First-principles data

Q: What does PBEsol give for YbTiWO₆ (space group #99) (at the lattice parameters of YbHfWO₆) (remark: doubtful)?
A: The mean distance to the nearest neighbour is 1.944 Å.